First-principles data

EAM (force field) gives Ag1 Al5 Co2 Cu2 (space group Cm) (remark: doubtful: it relaxed to a cell whose proportions differ from the given one's by over 8%) a softest optical mode frequency at q = 0 (negative if unstable) of -41.52 1/cm.

HISS gives silicon substituting for carbon (Si_{C}) in a sheet of CoC₄N₂H₄Cl₂ (site fraction 1/8) (remark: doubtful: the run may have ended in a false, metastable or unconverged electronic or spin state) an ionisation energy of 6.67 eV.

r²SCAN gives a neutral interstitial fluorine atom (Fᵢ) in ordered In₀.₅Ga₀.₅P₀.₂₅As₀.₇₅ (space group Pm) (calculated in a cell of 32 atoms) a maximum change in position of a host atom of 0.168 Å.

LDA predicts that C1 Ge2 Si2 (space group Cm) has an electronic DOS in a window of about ±0.2 eV centered on the Fermi energy of 0.053 states/eV per atom.

Experimentally, Li1 N3 (C2/m) has a formation enthalpy of 10.8 kJ/mol (298 K). WC predicts that Li1 N3 (space group R3̄m) (remark: doubtful: it includes the strain energy of another functional's geometry) has a heat of formation of -0.25 eV atom⁻¹.

r²SCAN gives an atomically thin sheet of C3 Ge2 Si4 Sn1 (space group Imm2) (number of layers: 1) (remark: doubtful: differences from other cells or methods may come from unequal k-meshes, smearings or other settings) an electronic DOS in a window of about ±0.2 eV centered on the Fermi energy of 0.149 states/eV per atom.

WC gives a (100) film of In8Al (about 10 Å thick, with Ga for the outermost In) an electronic DOS in a window of about ±0.2 eV centered on the Fermi energy of 0.461 states/eV per atom.

PBEsol gives RuCu3O6 (space group R-3) an electronic DOS in a window of about ±0.4 eV centered on the Fermi energy of 0.629 states/eV per atom, a degree of spin polarisation around EF of 6.67 % and a largest local spin magnetic moment μ_spin of 0.661 Bohr magnetons.

r²SCAN gives Ag1 Au2 Pd5 (space group Cmmm) a K0 of 165 GPa.

r²SCAN gives a neutral interstitial oxygen atom (Oᵢ) in As1 La2 Se1 (space group R3̄m) (calculated in a cell of 28 atoms) an electronic DOS in a window of about ±0.4 eV centered on the Fermi energy of 0.337 states/eV per atom.

PBEsol gives a neutral silicon vacancy (V_{Si}) in Ru5 Si3 (space group P6₃/mcm) (calculated in a cell of 32 atoms) an electronic DOS in a window of about ±0.4 eV centered on the Fermi energy of 0.730 states/eV per atom.

PET-OMAD-S (machine-learned potential) gives a (110) slab of Ba5 Bi5 Ga2 (space group C2/m) (slab thickness = 9.0 Å) a surface energy γ of 0.46 J/m2.

r²SCAN+D4 predicts that copper substituting for zinc (Cu_{Zn}) in Cl3 Li1 Zn1 (space group Cmc2₁) (site fraction 1/6) has a total magnetic moment per cell of 1 Bohr magnetons and a largest local spin magnetic moment μ_spin of 0.598 Bohr magnetons.

r²SCAN predicts that a (001) slab of Au2 Ca5 (space group C2/c) (slab thickness = 7.6 Å) has a mean distance to the closest neighbouring atom of 2.934 Å, a height difference between the highest and lowest nuclei in the film of 6.214 Å and a shortest interatomic distance of 2.841 Å.

r²SCAN predicts that a (100) slab of Ge2 Rh1 Y1 Zn1 (space group I4̄m2) (slab thickness = 6.0 Å) (remark: doubtful) has an electronic DOS in a window of about ±0.2 eV centered on the Fermi energy of 0.510 states/eV per atom.

r²SCAN predicts that sulfur substituting for selenium (S_{Se}) (site 2 of 6) in Bi3 In1 Se6 (space group P2₁/m) (site fraction 1/24) has an a-axis lattice constant of 12.53 Å, a b of 4.158 Å, a unit cell dimension c of 12.71 Å, an average bond length at the dopant site (4 nearest neighbors) of 2.941 Å and a ΔV/V (per-atom volumes) of -0.291 %.

r²SCAN predicts that a (0001) slab of Mo2 Ti1 (space group P3̄m1) (slab thickness = 8.3 Å) has a vacuum work function of 3.77 eV.

PBEsol predicts that tellurium substituting for iodine (Te_{I}) (next to 3 Cs, 1 In and 2 Rb) in Cs2 I4 In1 Rb1 (space group P2/m) (site fraction 1/16) has a total magnetic moment per cell of 1 Bohr magnetons and a largest local spin magnetic moment μ_spin of 0.256 Bohr magnetons.

HSE06 predicts that a neutral Cu-on-Pd antisite (5-fold site) in La2Pd3CuAl4 (space group P-4m2) (30-atom cell, from the pure elements) (remark: doubtful: it includes the strain energy of another functional's geometry) has a formation energy E_f of 1.50 eV.

PBEsol gives a (101) slab of Ag1 Zr4 (space group I4/m) (slab thickness = 7.1 Å) a mean distance to the closest neighbouring atom of 2.808 Å, a height difference between the highest and lowest nuclei in the film of 5.584 Å and a shortest interatomic distance of 2.793 Å.

MS-PBEl predicts that a neutral titanium-on-strontium antisite (Ti_{Sr}) (site 2 of 2) in O9 Sr3 Ta2 Ti1 (space group P3̄m1) (45-site supercell, all Δμ = 0 relative to the elemental phases) (remark: doubtful: it includes the strain energy of another functional's geometry) has a formation energy E_f of 3.76 eV.

r²SCAN+rVV10 gives a neutral nickel-on-cobalt antisite (Ni_{Co}) in Co1 Ni2 Si4 Ti2 (space group P3m1) (calculated in a cell of 36 atoms) an electronic DOS in a window of about ±0.4 eV centered on the Fermi energy of 0.256 states/eV per atom.

LDA predicts that Sn substituting for Ga (next to 6 Cr, 4 Ga and 4 Mn) in Cr3MnGa2 (space group P4mm) (1 in 8) has an electronic DOS in a window of about ±0.4 eV centered on the Fermi energy of 0.842 states/eV per atom.

As measured, bulk Fe1 Nb2 O6 (columbite, Pbcn) has a band gap of 2.08 eV (Fe2+ to Nb5+ charge transfer). HSE06 predicts that a (001) slab of Fe1 Nb2 O6 (space group C2/m) (slab thickness = 17.9 Å) has a theoretical band gap of 2.98 eV.